Formula; Symmetry; System; Theory; Result
Cu3TaTe3Se; No. 160; temperature: 300; Boltzmann equation in PET-MAD, on a structure that the potential relaxed and DFT didn't; "off-diagonal fraction κ_OD/κ_L at 300 K (phonon Boltzmann transport, MLFF) 1.12 %; τ_4ph⁻¹/τ_tot⁻¹ for heat-carrying phonons at T = 300 K (machine-learned potential, Boltzmann equation) 10.7 %; mean free path above which phonons carry half of the heat at 300 K (Boltzmann transport, machine-learned potential) 121.7 nm; lattice thermal conductivity along the a axis at 300 K from the Boltzmann transport equation with a machine learning interatomic potential 5.12 W/(m K); b-axis lattice thermal conductivity at 300 K (machine-learned interatomic potential, phonon BTE) 5.12 W/(m K); lattice thermal conductivity κ_L in the c direction at 300 K from the phonon BTE with a machine learning interatomic potential 5.40 W/(m K)"
NF3(11-23) slab; No. 161; -; r2SCAN+rVV10; specific surface energy 0.07 J m⁻²